According to HSE06, NbPt2Se3 [P2_1/m] has a computed E_g (with SOC) of 0.00 eV. According to r²SCAN, Hf2VGe2 [P4/mbm] has a computed E_g (with SOC) of 0.00 eV.